First-principles data

LiMnF3 (R-3)
functional: r2SCAN+U
modulus of rigidity: 25 GPa
Young's modulus (Y): 68 GPa

Cs2ZnSnTe4 (I-42m)
functional: r2SCAN+rVV10
modulus of rigidity: 11 GPa
Young's modulus (Y): 29 GPa

Ta6C5 (R-3m)
functional: r2SCAN+D4
modulus of rigidity: 204 GPa
Young's modulus (Y): 505 GPa

La2BeO4 (P21/c)
functional: r2SCAN meta-GGA
modulus of rigidity: 59 GPa
Young's modulus (Y): 153 GPa

Ca3V2O8 (C2/c)
functional: r2SCAN+U
modulus of rigidity: 32 GPa
Young's modulus (Y): 85 GPa

ThSiO4 (I41/amd)
functional: r2SCAN meta-GGA
modulus of rigidity: 61 GPa
Young's modulus (Y): 164 GPa

MgS (P63/mmc)
functional: r2SCAN meta-GGA
modulus of rigidity: 24 GPa
Young's modulus (Y): 63 GPa

ordered Ge0.5Si0.5 (P21)
functional: r2SCAN meta-GGA
modulus of rigidity: 63 GPa
Young's modulus (Y): 151 GPa

Na2LiMg2In3 (P-4m2)
functional: r2SCAN meta-GGA
modulus of rigidity: 19.4 GPa
Young's modulus (Y): 48.6 GPa

MoZn2Al (I4/mmm)
functional: DFT (PBEsol)
modulus of rigidity: 82 GPa
Young's modulus (Y): 207 GPa

IrGe (Pnma)
functional: r2SCAN meta-GGA
modulus of rigidity: 70 GPa
Young's modulus (Y): 186 GPa

PbSi2O6 (C2/c)
functional: r2SCAN+rVV10
modulus of rigidity: 48 GPa
Young's modulus (Y): 121 GPa

TaSiP (P4/nmm)
functional: r2SCAN meta-GGA
modulus of rigidity: 117 GPa
Young's modulus (Y): 291 GPa

YbMo6S8 (R-3)
functional: r2SCAN meta-GGA
modulus of rigidity: 32 GPa
Young's modulus (Y): 84 GPa

Cd(IO3)2 (P21)
functional: r2SCAN+rVV10
modulus of rigidity: 20 GPa
Young's modulus (Y): 50 GPa

Y2Sc4Si6O21 (P21/c)
functional: r2SCAN meta-GGA
modulus of rigidity: 75 GPa
Young's modulus (Y): 194 GPa